Calculations on an H that isn't a hydroxyl's at an O vacancy holding one H (charge 0; with one electron trapped on metals) in a-InGaZnO4 obtained at a quenching rate of 3 K ps⁻¹ with r²SCAN (remark: not checked against measurements; a learned potential made the glass; such forms are almost never the stable ones; most sites may ionize in a larger cell; some sites aren't minima in HSE06; some sites have a separate and much higher structure than the next lower charge's) yield an isotropic ¹H hyperfine coupling (mean over the 3 sites where it's bonded to 2 Zn) of 91 MHz.
With HSE06 on r²SCAN geometries, we obtain for an H atom (neighbours Ga at 1.56 Å (which has 3 O); nearest O at 2.73 and 2.87 Å) at an O vacancy holding one H (charge 0; as H on metal; the missing O was bonded to 1 In and 2 Ga; nearest metals Ga at 1.8 Å, Ga at 2.3 Å, Ga at 3.1 Å, In at 3.4 Å and Ga at 3.5 Å) in amorphous 1:2:1 indium-gallium-zinc oxide (remark: not checked against measurements; a learned potential made the glass; this form is never the stable one in HSE06) an isotropic ¹H hyperfine coupling of 10.3 MHz, a principal ¹H hyperfine value (smallest in size) of 7.6 MHz, a principal ¹H hyperfine value (middle in size) of 7.9 MHz and a principal ¹H hyperfine value (largest in size) of 15.3 MHz.